First-principles data

Formula & Symmetry & System & Method & Remark & EA [eV] & experiment \\
\hline
Ga$_{3}$AlAs$_{4}$ & Cm & (010)-oriented surface, 6.1 Å thick & HSE06@PBE & - & 4.55 & - \\
GeO$_{2}$ & - & (0001)-cut slab, ~10 Å thick, outermost O replaced by S & LDA & - & 4.24 & - \\
CsSbF$_{6}$ & R$\bar{3}$ & (11$\bar{2}$0)-oriented surface, 4.1 Å thick & revPBE+D3 & - & 4.22 & - \\
zinc-blende SnGe & - & (110)-oriented surface, 11.0-Å-thick slab passivated with hydrogen & LDA & - & 4.39 & - \\
Pb$_{2}$SnSe$_{3}$ & Immm & (100)-oriented surface, 4.3 Å thick & HSE06 & - & 3.11 & - \\
B$_{2}$AlP$_{2}$As & P3m1 & (11$\bar{2}$0)-oriented surface, 7.0 Å thick & PBEsol & - & 4.70 & - \\
sinoite (Si$_{2}$N$_{2}$O) & - & (010)-oriented surface, 11.1 Å thick & PBEsol & - & 3.57 & - \\
GeSiO$_{4}$ & Pmn2$_{1}$ & (100)-oriented surface, 5.6 Å thick & PBEsol & - & 5.28 & - \\
Pb$_{3}$S$_{2}$Se & I4/mmm & (110)-oriented surface, 11.9 Å thick & LDA & - & 3.70 & - \\
W2MoTeS3Se2 & - & sheet & WC & doubtful & 3.63 & - \\
GaAlP$_{2}$ & R3m & (11$\bar{2}$0)-oriented surface, 9.7 Å thick & PBE & - & 4.48 & - \\
H2Al2SO3 & - & neutral S vacancy in a sheet, 32-atom cell & HSE06@PBE & doubtful & 1.01 & - \\
Zr$_{3}$Se$_{2}$S$_{4}$ & - & freestanding sheet & PBE & - & 5.22 & - \\
MgCd$_{2}$Zn$_{3}$O$_{6}$ & C2 & (100)-oriented surface, 15.2 Å thick & r2SCAN & - & 4.73 & - \\
GeSi$_{3}$ & R3m & (11$\bar{2}$0)-oriented surface, 3.9-Å-thick slab passivated with hydrogen & AM05 & - & 2.85 & - \\
zinc-blende GaP & F-43m & (110) surface, 9.6 Å film & PBE0@PBE & - & 3.87 & electron affinity = 3.45 eV (single crystal, (110) face, cleaved surface, approximate preliminary value, photoemission) \\
In3GaSb4 & Cm & (010) surface, 9.3 Å film & PBE & - & 3.91 & - \\
zinc-blende CdSe & - & (110)-oriented surface, 11.0 Å thick & optB88-vdW & - & 4.79 & CdSe (wurtzite, P63mc): electron affinity = 4.95 eV (300 K) \\
Al$_{2}$GeSiO$_{7}$ & Cm & (010)-oriented surface, 11.8 Å thick & LDA & - & 4.48 & - \\
PbSiAs$_{2}$ & R3m & freestanding sheet, thickness 1 layer & PBE+D3(BJ) & doubtful & 3.56 & - \\
Al2AsSb & R3m & (11-20) surface, 6.3 Å film & PBEsol & - & 4.97 & - \\
M'-YTaO$_{4}$ & P2/c & (010)-oriented surface, 11.1 Å thick & PBEsol & - & 3.53 & - \\
Ga$_{3}$Al$_{2}$Sb$_{5}$ & Imm2 & (100)-oriented surface, 6.5 Å thick & r2SCAN & - & 4.68 & - \\
KAlMo$_{2}$O$_{8}$ & P$\bar{3}$m1 & (10$\bar{1}$0)-oriented surface, 9.7 Å thick & PBEsol & - & 5.88 & - \\
SnSi3 & Pmn21 & (100) surface, 4.0 Å film, hydrogen-capped & PBEsol & - & 3.09 & - \\
Ga2PBi & R3m & (11-20) surface, 6.3 Å film & PBE & - & 4.55 & - \\
WSe$_{2}$ & - & neutral Va$_\text{Se}$ in a sheet, simulation box of 36 atoms & PBEsol & - & 3.95 & - \\
GaAlO$_{3}$ & R3c & (11$\bar{2}$0)-oriented surface, 7.3 Å thick & HSE06@PBE & - & 4.42 & - \\
rock-salt MgS & Fm-3m & (001) surface, 7.8 Å film & PBE & - & 2.85 & - \\
rock-salt MgO & - & (001)-oriented surface, 12.6 Å thick & LDA & - & 1.26 & MgO (Fm-3m): electron affinity = 0.85 eV \\
PbSnSSe & R3m & (11-20) surface, 4.2 Å film & HSE06@PBE & - & 3.20 & - \\
Ge$_{4}$TeSe$_{3}$ & - & freestanding sheet & PBE & - & 3.40 & - \\